Computed values

| compound | system | method | remark | N(film)–Zr(electrode) contacts per unit interface area [per nm²] | shortest N(film)–Zr(electrode) distance [angstrom] | average N(film)–Zr(electrode) contact distance [angstrom] | Ga(film)–Zr(electrode) contacts per unit interface area [per nm²] | shortest Ga(film)–Zr(electrode) distance [angstrom] | average Ga(film)–Zr(electrode) contact distance [angstrom] |
|---|---|---|---|---|---|---|---|---|---|
| slab of hexagonal wurtzite Ga0.67Sc0.33N(0001) in contact on both sides with the Zr-terminated surface of short-circuited ZrB2(0001) electrodes | 8 cation planes thick, ordered alloy with zigzag chains of the rarer cation, AlB2-type ZrB2 strained to fit the film, single domain, at the interface that the polarization points away from | r2SCAN+rVV10 | not checked against measurements; an interface reacted | 31.7 | 2.46 | 2.53 | 21.1 | 3.04 | 3.06 |